{"compound": "PbLaBiZrO6", "space_group": "R3, #146", "method": "mBJ", "effective mass of electrons [mₑ]": 1.30}
{"compound": "C5H12S4", "space_group": "I-4", "method": "v2-sregTM", "remark": "doubtful", "effective mass of electrons [mₑ]": 1.87}
{"compound": "C4H6N4O3S2", "space_group": "P-1, #2", "system": "at 4 GPa", "method": "r2SCAN+D3(BJ)-ATM", "effective mass of electrons [mₑ]": 2.49}
{"compound": "Tl2NaLaF6", "space_group": "I4/m, #87", "method": "TASK", "effective mass of electrons [mₑ]": 0.60}
{"compound": "RuIn3", "space_group": "P4_2/mnm, #136", "method": "rSCAN", "effective mass of electrons [mₑ]": 0.70}
{"compound": "Y2CBrCl", "space_group": "Cm, #8", "system": "Cm order", "method": "vdW-DF2", "remark": "doubtful", "effective mass of electrons [mₑ]": 0.56}
{"compound": "SrLu2HfO6", "space_group": "R-3, #148", "system": "on the lattice of SrLa2HfO6", "method": "r²SCAN", "effective mass of electrons [mₑ]": 0.45}
{"compound": "RbNaPo", "space_group": "P4/nmm, #129", "method": "GGA-PBEsol", "effective mass of electrons [mₑ]": 0.15}
{"compound": "C2N2O6S2", "space_group": "C2/c, #15", "system": "at 6 GPa", "method": "LDA", "effective mass of electrons [mₑ]": 2.57}
{"compound": "acetonitrile", "space_group": "P2_1/c, #14", "method": "LDA", "effective mass of electrons [mₑ]": 1.60}
{"compound": "NaBSe2", "space_group": "I-42d, #122", "method": "HSE", "effective mass of electrons [mₑ]": 0.59}
{"compound": "HfO2", "space_group": "Pca21", "system": "-2.25% uniaxial strain along [001]", "method": "GGA-PBEsol", "effective mass of electrons [mₑ]": 1.68}
{"compound": "SOBr2", "space_group": "P21/m", "method": "rev-vdW-DF2", "effective mass of electrons [mₑ]": 1.93}
{"compound": "Ce2HfO6", "space_group": "P-3m1, #164", "method": "LAK", "remark": "doubtful", "effective mass of electrons [mₑ]": 4.79}
{"compound": "lead metastannate", "space_group": "R-3, #148", "system": "at 10 GPa", "method": "HSE", "effective mass of electrons [mₑ]": 0.61}
{"compound": "Al5Sb3Se3", "space_group": "Pmm2, #25", "system": "+2.4% uniaxial strain along [010]", "method": "HSE", "effective mass of electrons [mₑ]": 0.22}
{"compound": "KZn2BO3F2", "space_group": "R32, #155", "method": "GGA-PBEsol", "effective mass of electrons [mₑ]": 0.55}
{"compound": "Al5GaP5As", "space_group": "Pmm2, #25", "system": "+6.75% shear strain between [001] and [010]", "method": "r²SCAN", "effective mass of electrons [mₑ]": 0.33}
{"compound": "AgCuHgSiS4", "space_group": "I-4, #82", "method": "GGA-PBEsol", "effective mass of electrons [mₑ]": 0.11}
{"compound": "C7H6ClNO2", "space_group": "P-1", "method": "r2SCAN+D3(BJ)", "remark": "doubtful", "effective mass of electrons [mₑ]": 4.64}
{"compound": "Pb4Mg2Se5Te", "space_group": "P-3m1, #164", "system": "+2.4% biaxial strain in the (11-20) plane, other dimensions held", "method": "GGA-PBEsol", "effective mass of electrons [mₑ]": 0.22}
{"compound": "PbMgS2", "space_group": "P3m1, #156", "system": "at 4 GPa", "method": "AM05", "effective mass of electrons [mₑ]": 0.47}
{"compound": "InAl6P7", "space_group": "R3m", "system": "-2% uniaxial strain along [11-20]", "method": "GGA-PBEsol", "effective mass of electrons [mₑ]": 0.33}
{"compound": "Mg3ZnSe3Te", "space_group": "Pm, #6", "method": "GGA-PBEsol", "effective mass of electrons [mₑ]": 0.16}